Computed values

PdCaN (space group P4₂/mmc, #131); SevenNet-l3i5 (machine-learned potential); volume 16.6 Å³/atom
Sr₂BaO₃ (space group Immm, #71); mBJ; calculated band gap 3.87 eV
SnCd₄S₃Se₂ (space group Imm2, #44); HISS; calculated band gap 0.00 eV
Cd3Mg2S4Te (space group R3m); PET-OMat-S+D3(BJ) (machine-learned potential); volume 25.9 Å³/atom